monoclinic HfO2, Si_Hf-H_i, charge -1, atom: O with 1 Si at 1.63 Å and 2 Hf at 2.10 to 2.20 Å, 1.6 Å from the defect | PBEsol ΔSCF on r2SCAN geometries (remark: such values missed their lab check) | core-level O 1s binding-energy shift (relative to the same site in the perfect crystal) 0.87 eV | core-level O 1s binding-energy shift (relative to the mean over O's sites in the perfect crystal) 0.63 eV
aqueous conversion of [Cu(C2H7NO)(H2O)4]²⁺ (octahedral, doublet, ligand bound by 1 alcohol OH and 1 amine N, protonated at coordinated alcohol O) to [Cu(C2H7NO)(H2O)5]²⁺ (octahedral, doublet, ligand bound by 1 amine N, protonated at alcohol O), balanced by liquid water; ligand, in any protonation state: ethanolamine | ωB97M-V/SMD//B3LYP-D4 with no outer waters (remark: not checked against measurements) | standard Gibbs energy change at 25 °C 21.4 kJ/mol